* RuCuAl₄ [P4/nmm], (1 0 0) surface plane, 6.2 Å thick layer: WC work function 4.2 eV
* Ga4Te2SeS [P3m1], neutral Ga interstitial, 32-atom cell: r2SCAN+D3(BJ) calculated widest gap near the Fermi level 0.622 eV, calculated gap between filled and empty levels 0.000 eV
* Sb2Te3, Si substituting for Sb in a sheet, 5.56% Si: HSE06 hybrid DFT electron affinity 4.9 eV
* HfTiSi₄ [F222]: MACE-MPA-0 (machine-learned potential) shear modulus (Hill average) 94.66 GPa, Young's modulus (Hill average) 235.6 GPa
* Zr4CrN5 [Immm]: DFT (PBEsol) density of states within about 0.2 eV of the Fermi level 0.332 states/eV per atom, spin polarisation near the Fermi level -3.08 %, largest spin moment on one atom 2.207 μB
* MoSeTe [R3m], ultrathin sheet, 2L: rVV10 (remark: doubtful) electron affinity 4.8 eV
* CoNiTi2O6 [R3]: r2SCAN meta-GGA (remark: not the ground state; doubtful: it includes the strain energy of another functional's geometry) energy of mixing from CoTiO3 and NiTiO3 in the R-3 structure -0.219 meV/atom
* VMn [Pm-3m], Mo substituting for Mn (Mo_Mn), with 25% molybdenum: r2SCAN meta-GGA (remark: doubtful) density of states within about 0.4 eV of the Fermi level 0.496 states/eV per atom, spin polarisation near the Fermi level -14.53 %, net spin moment of the cell 0.761 μB, largest spin moment on one atom 2.260 μB
* PbHgSeTe [P6₃mc], ultrathin sheet, 2L: PBE+D3(BJ) (remark: doubtful) electron affinity 5.5 eV
* Sc₄Al₃Ru [Im-3m]: r2SCAN meta-GGA elastic Debye temperature 490.1 K
* MgZn₄O₅ [I-4]: DFT (PBEsol) (remark: without LO-TO splitting) top optical phonon 539 cm-1
* InGaAl₂S₆ [R3]: r2SCAN+D4 bulk modulus 99 GPa